Calculated properties

formula & theory & remark & result \\
\hline
amorphous Zr0.6Mg0.4O1.6 on GaN & r2SCAN with hybrid band edges & a learned potential made the glass; this method failed a lab check: barrier for electrons & E$_{c}$(Zr$_{0.6}$Mg$_{0.4}$O$_{1.6}$) - E$_{c}$(GaN) 1.603 eV \\
TaB(010) [Cmcm] deposited on As$_{2}$Te$_{3}$(100) [C2/m] & r2SCAN+rVV10 with HSE06 band edges & this method failed a lab check: a barrier's change between two metals on one substrate & n-type Schottky barrier height 0.24 eV; p-type Schottky barrier height 0.42 eV \\
P63/m Ti3Se4(10-10) on P-4m2 InGaAs2(100) [zincblende (110)] & r2SCAN+rVV10 with HSE06 band edges & this method failed a lab check: a barrier's change between two metals on one substrate & n-type Schottky barrier height 0.28 eV; p-type Schottky barrier height 0.28 eV \\
Fm-3m Co(100) on I4mm BaSrTi2O6(110) [perovskite (100)] & r2SCAN+rVV10 with HSE06 band edges & this method failed a lab check: a barrier's change between two metals on one substrate & n-type Schottky barrier height 0.38 eV; p-type Schottky barrier height 2.92 eV \\
YB$_{12}$/AlGaN$_{2}$(000$\bar{1}$) interface & r2SCAN with HSE06 band edges & this method failed its lab check & n-type Schottky barrier height 0.70 eV; p-type Schottky barrier height 3.48 eV \\
NiSi(001) [Pnma] deposited on K$_{2}$PtS$_{2}$(011) [Immm] & r2SCAN+rVV10 with HSE06 band edges & this method failed a lab check: a barrier's change between two metals on one substrate & n-type Schottky barrier height 0.68 eV; p-type Schottky barrier height 1.72 eV \\
BaGe on 4H-SiC(0001) & r2SCAN with HSE06 band edges & this method failed its lab check & n-type Schottky barrier height 0.87 eV; p-type Schottky barrier height 2.26 eV \\
Zr$_{5}$Te$_{4}$(110) [I4/m] deposited on ZrSiO$_{4}$(110) [I4$_{1}$/amd] & r2SCAN+rVV10 with HSE06 band edges & this method failed a lab check: a barrier's change between two metals on one substrate & n-type Schottky barrier height 1.24 eV; p-type Schottky barrier height 5.25 eV \\
Pd$_{2}$Si/AlGaN$_{2}$(10$\bar{1}$0) interface & r2SCAN with HSE06 band edges & this method failed its lab check & n-type Schottky barrier height 1.89 eV; p-type Schottky barrier height 2.30 eV \\
Ni(111) on K-ended KMgF3(001) (cubic perovskite structure) & r2SCAN+rVV10 with HSE06 band edges & - & n-type Schottky barrier height 5.43 eV \\
Im-3m W(111) on R-3c FeBO3(0001) & r2SCAN+rVV10 with HSE06 band edges & this method failed a lab check: a barrier's change between two metals on one substrate & n-type Schottky barrier height 1.01 eV; p-type Schottky barrier height 2.72 eV \\
Bi(0001) on top of MgF$_{2}$(101) & r2SCAN+rVV10 with HSE06 band edges & - & n-type Schottky barrier height 2.80 eV \\
TiSi/AlN(0001) interface & r2SCAN with HSE06 band edges & this method failed its lab check & n-type Schottky barrier height 2.33 eV; p-type Schottky barrier height 3.27 eV \\
ZrS$_{3}$ monolayer/1T-TaSe$_{2}$ & r2SCAN+rVV10 with HSE06 band edges & this method failed a lab check: a barrier's change between two contacts, against spectra & n-type Schottky barrier height 0.421 eV; p-type Schottky barrier height 1.602 eV \\
Ti$_{2}$AlC(0001) [P6$_{3}$/mmc] deposited on Cu$_{2}$CdGeSe$_{4}$(103) [I$\bar{4}$2m] & r2SCAN+rVV10 with HSE06 band edges & this method failed a lab check: a barrier's change between two metals on one substrate & n-type Schottky barrier height 0.40 eV; p-type Schottky barrier height 0.42 eV \\
Ni(111) on top of Na$_{2}$O(111) & r2SCAN+rVV10 with HSE06 band edges & - & n-type Schottky barrier height 2.52 eV \\